Simulation summary

Formula	Space group	Case	Theory	Remark	ΔE$_{sub}$ [eV]
alpha-hexacelsian (barium aluminum silicate)	-	germanium incorporated on the silicon sublattice, 1/6 substitution	PBE+D3(BJ)	doubtful: it includes the strain energy of another functional's geometry	3.9
indium gallium nitride InGa$_{5}$N$_{6}$	Cm	oxygen incorporated on the nitrogen sublattice (site 1 of 6), 1/18 substitution	SevenNet-l3i5 (machine-learned potential)	-	-1.8
CuPb2TeO6	I4/m	N substitutional on O (N_O) (1-fold site), on 1 of 30 sublattice sites	r2SCAN+rVV10	doubtful: it includes the strain energy of another functional's geometry	4.8
CuSi$_{2}$P$_{3}$	P3m1	arsenic incorporated on the phosphorus sublattice (next to 4 Si), 1/12 substitution	DFT-PBE	-	0.4
intermetallic Bi$_{2}$Pd	I4/mmm	arsenic incorporated on the bismuth sublattice, -1.2% biaxial strain in the (001) plane, 1/18 doping	r2SCAN+D3(BJ)-ATM	-	0.2
yttrium cobalt germanide YCo$_{2}$Ge$_{2}$	I4/mmm	iron incorporated on the cobalt sublattice, 1/10 substitution	PET-OMat-S (machine-learned potential)	-	0.3
NbMoSSe$_{3}$	P3m1	arsenic incorporated on the sulfur sublattice, 1/4 substitution	DFT (r2SCAN)	doubtful: it includes the strain energy of another functional's geometry	2.0
platinum	-	zinc at a substitutional site, 1/27 substitution	DFT (r2SCAN)	-	-1.6
ordered Hf$_{0.25}$Zr$_{0.25}$Ti$_{0.5}$Si$_{2}$	Cm	tantalum incorporated on the titanium sublattice, 1/4 substitution	r2SCAN+SOC	doubtful: it includes the strain energy of another functional's geometry	0.8
rhenium ruthenium boride ReRuB$_{4}$	P-6m2	copper incorporated on the ruthenium sublattice, 1/4 substitution	LAK	doubtful: it includes the strain energy of another functional's geometry	2.3
indium aluminum phosphide InAl$_{2}$P$_{3}$	Cm	tin incorporated on the indium sublattice, 1/6 substitution	MACE-MPA-0 (machine-learned potential)	-	0.5
Al2SiO5	Pnnm	Ge substituting for Al (6-fold site), 1 in 8	SevenNet-0 (machine-learned potential)	-	5.4
cobalt sulfoantimonide	P2$_{1}$3	phosphorus incorporated on the sulfur sublattice, 1/16 substitution	DFT-PBE	doubtful: it includes the strain energy of another functional's geometry	0.6
lead strontium titanium oxide PbSrTi$_{2}$O$_{6}$	P4mm	sodium incorporated on the strontium sublattice, 1/4 substitution	PET-OMat-S (machine-learned potential)	-	3.6
ordered AlP$_{0.5}$As$_{0.25}$Sb$_{0.25}$	R3m	tellurium incorporated on the antimony sublattice, 1/4 substitution	LAK	doubtful: it includes the strain energy of another functional's geometry	0.5
bismuth vanadium sulfide BiVS$_{4}$	P-6m2	tin incorporated on the bismuth sublattice, 1/4 substitution	DFT (LDA)	doubtful: it includes the strain energy of another functional's geometry	-1.2
copper selenide Cu$_{3}$Se$_{2}$	Cm	zinc incorporated on the copper sublattice (7-fold site), 1/18 substitution	LAK	doubtful: it includes the strain energy of another functional's geometry	-0.7
RhAsI	P3m1	Sn substituting for As, 1 in 9	SevenNet-l3i5 (machine-learned potential)	doubtful: it includes the strain energy of another functional's geometry	-0.2
2H-molybdenum(IV) selenide	-	bismuth incorporated on the molybdenum sublattice, 1/8 substitution	rev-vdW-DF2	-	5.1
TiRuO4	Cmmm	In substituting for Ti, 1 in 4	DFT-PBE	doubtful	5.0
ordered Sn$_{0.1}$Si$_{0.4}$Ge$_{0.5}$	Cm	boron incorporated on the silicon sublattice (site 4 of 4), 1/12 substitution	DFT (r2SCAN)	-	0.9
lanthanum copper silicide LaCu$_{2}$Si$_{2}$	I4/mmm	zinc incorporated on the copper sublattice, 1/10 substitution	DFT (r2SCAN)	-	0.1
YSc2N3	C2/m	Si substituting for N (site 1 of 2), 1 in 15	DFT-PBE	doubtful	6.0
dipotassium selenide	I4/mmm	phosphorus incorporated on the selenium sublattice, +1.5% biaxial strain in the (001) plane, 1/8 doping	BLYP+D3(BJ)	doubtful: it includes the strain energy of another functional's geometry	3.3
WMoSSe3	P3m1	Ta substituting for W (next to 3 S and 3 Se), 1 in 6	DFT-PBE	doubtful: it includes the strain energy of another functional's geometry	-0.9
ordered Hf$_{0.5}$Zr$_{0.5}$	P-6m2	niobium incorporated on the zirconium sublattice, -3% biaxial strain in the (0001) plane, 1/18 doping	DFT-PBEsol	-	0.4
intermetallic Au$_{4}$SnBi	R3	indium incorporated on the bismuth sublattice, 1/4 substitution	DFT-PBEsol	doubtful: it includes the strain energy of another functional's geometry	-0.1
ferroelectric lithium metatantalate	-	titanium incorporated on the tantalum sublattice, 1/8 substitution	DFT (LDA)	doubtful: it includes the strain energy of another functional's geometry	2.5
Ge2Si3	R3m	Al substituting for Si (site 5 of 6), 1 in 24	DFT (LDA)	doubtful: it includes the strain energy of another functional's geometry	0.4
FeIn2S4	I41/amd	Se substituting for S, 1 in 16	PET-OMat-S (machine-learned potential)	-	0.2
rock-salt ZrN	Fm-3m	C substituting for N, 1 in 16	DFT-PBEsol	doubtful	1.7
alpha-trisilicon tetranitride	-	sulfur incorporated on the nitrogen sublattice (site 1 of 4), 1/16 substitution	vdW-DF-cx	doubtful: it includes the strain energy of another functional's geometry	5.6